Simulation summary

r²SCAN predicts that the Mn-Fe-Co-Ni compound MnFeCo3Ni3 (Cccm, orthorhombic) ((001)-plane biaxial strain: +1%) has a net magnetic moment of 1.7 μB per atom.
LDA predicts that NaSc2BiO6 (sodium scandium bismuth oxide) (R3, rhombohedral) (remark: doubtful) has a hole mass (harmonic mean over directions) of 4.596 m_e.
SG4 predicts that Sn7S2Se2Te3 (R-3m, rhombohedral) has a volume of 27 Å³ per atom.
LDA gives the Ta-Co-Ni-Al compound TaCoNi2Al4 (P4/mmm, tetragonal) a formation energy of -0.5 eV per atom.
r²SCAN predicts that the Ti-Nb-Mo compound Ti2NbMo3 (R-3m, rhombohedral) has a density of 7.655 g/cm³, a mean distance to the nearest neighbour of 2.772 Å, a lattice constant a of 5.228 Å, a lattice constant c of 13.10 Å and a mean distance from the Ti site to its 16 nearest neighbours of 3.123 Å.
r²SCAN+rVV10 gives YbNi2Ge2 (ytterbium nickel germanide) (I4/mmm, tetragonal) (-1.5% [001] uniaxial strain) a volume of 16 Å³ per atom.
PBEsol gives Sc2OsAg (P4/mmm) a density of states within about 0.2 eV of the Fermi level of 0.478 states/eV per atom and a mean Fermi velocity of 5.357 10⁵ m/s.
SevenNet-0 (machine-learned potential) predicts that RuCoPt2Al6 (P3m1) has a bulk modulus of 140 GPa.
rVV10 predicts that C16H4Cl4N4 (P-1, triclinic) (remark: doubtful) has a hole mass (harmonic mean over directions) of 1.192 m_e.
HSE03 predicts that Ti3Hf3C4 (P3m1) has a theoretical band gap of 0.0 eV.
PBEsol predicts that PbGe3Te4 (R-3m) has a volume of 28 Å³ per atom.
HSEsol gives RbLiH2Br2Cl2 (C2, monoclinic) (+1.2% [010] uniaxial strain) a theoretical band gap of 5.6 eV.
r²SCAN predicts that KLuO2 (potassium lutetium oxide) (P6_3/mmc, hexagonal) (external pressure of 10 GPa) has a theoretical smallest direct gap of 4.623 eV.
r²SCAN gives Ba2HfBiO6 (P-1) (-1.6% biaxial strain in the (010) plane) a volume of 15 Å³ per atom.
HSE06 gives Co6Mn5Fe (C2/m) (remark: doubtful: it relaxed to a cell whose proportions differ from the given one's by over 8%) a formation energy of -0.1 eV per atom.
LDA predicts that MoWGe4 (molybdenum tungsten germanide) (F222, orthorhombic) (remark: doubtful: it includes the strain energy of another functional's geometry) has a formation energy of 0.0 eV per atom.
PBEsol gives NaAgC2 (P42/mmc) a formation energy of 0.6 eV per atom.
PBEsol predicts that the W-Co-Ni compound WCoNi6 (P4/mmm, tetragonal) has a volume of 11 Å³ per atom.
LDA predicts that Ag2CoSnS4 (silver cobalt tin sulfide) (I-4, tetragonal) has a largest spin moment on one atom of 2.063 μB.
HSE06 predicts that the Mg-Zr-Pt compound MgZr2Pt9 (P4/mmm, tetragonal) (+2% biaxial strain parallel to (110), zero out-of-plane strain) has a density of states within about 0.4 eV of the Fermi level of 0.458 states/eV per atom, an energy relative to the unstrained cell of 19.63 meV/atom and a mean in-plane stress, positive in tension of 9.424 GPa.
HSE06 gives MgAg2TeSe4 (Cmmm, orthorhombic) a density of states within about 0.4 eV of the Fermi level of 0.410 states/eV per atom.
r²SCAN gives Mn2FeAs (manganese iron arsenide) (F-43m, cubic) (+1% [111] uniaxial strain) (remark: doubtful) a theoretical band gap of 0.0 eV.
r²SCAN predicts that Li2Nb2SeS5 (Cm, monoclinic) has a mean distance from the Li site to its 2 nearest neighbours of 2.366 Å.
PBEsol predicts that LaAg7O12 (lanthanum silver oxide) (Im-3, cubic) has a theoretical band gap of 0.0 eV.